Simulation summary

| Formula | Symmetry | System | Functional | Result |
|---|---|---|---|---|
| K2ZnF4 | I4/mmm | holes | HSE06 + spin-orbit coupling | Seebeck coefficient at room temperature and a carrier concentration of 1e+18 cm⁻³ 590 uV/K; Seebeck coefficient at room temperature and a carrier concentration of 1e+19 cm⁻³ 392 uV/K; Seebeck coefficient at room temperature and a carrier concentration of 1e+20 cm⁻³ 196 uV/K; Seebeck coefficient at room temperature and a carrier concentration of 1e+21 cm⁻³ 77 uV/K |
| B₂S₂O₉ | C2 | p-type transport | r2SCAN + spin-orbit coupling | (S²σ/τ)_max at room temperature 12 ×10¹⁰ W/(m K² s); (S²σ/τ)_max at T = 600 K 17 ×10¹⁰ W/(m K² s); (S²σ/τ)_max at T = 900 K 16 ×10¹⁰ W/(m K² s) |